Simulation summary

| formula | case | method | remark | classical (Franck-Condon) emission energy for radiative electron capture at charge 0 [eV] | vertical photoionization energy for electron emission from charge state -1 [eV] |
|---|---|---|---|---|---|
| monoclinic HfO2 | Mn_{Hf} center, net spin 3 μB at charge 0 and 4 μB at charge -1 | DD-r²SCAN | such values missed their lab check | 2.95 | 5.59 |